Crystal & Case & Theory & Remark & (0/-1) charge transition level above the VBM of 4H-SiC [eV] \\
\hline
Si vacancy near the interface of nitrided SiO2 on 4H-SiC(11-20) & d = 2.2 Å into 4H-SiC from interface 1 & HISS & one site in one model; a metastable level in HSE06; the defect moves or rebonds away from this site; includes a wider rearrangement of the stack; a broken-symmetry spin state; the same calculation in HSE06 missed its lab check & 2.56 \\